Computed values

compound; space group; system; method; remark; result
Sr2CuNi3Sb4; C222; -; DFT (PBEsol); -; electronic DOS in a window of about ±0.4 eV centered on the Fermi energy 0.490 states/eV per atom
monoclinic ordered In0.5Ga0.5Se0.125Te0.875; Pm, monoclinic; Si replacing Ga (Si_Ga) (site 2 of 4), site fraction 1/8; rVV10; doubtful; substitutional energy 1.41 eV
trigonal RbAg2FeV2O8; P-3, trigonal; neutral vanadium on the Ag site, cell size N_atoms = 42; HSE06 hybrid DFT; "not the ground state; doubtful"; calculated largest energy gap near the Fermi level 1.186 eV
rhombohedral SnSiO3; R-3, rhombohedral; neutral missing O atom (V_O), cell size N_atoms = 30; HSE06 hybrid DFT; -; "calculated largest energy gap near the Fermi level 1.896 eV; calculated energy separation between the highest filled and lowest empty states 1.896 eV"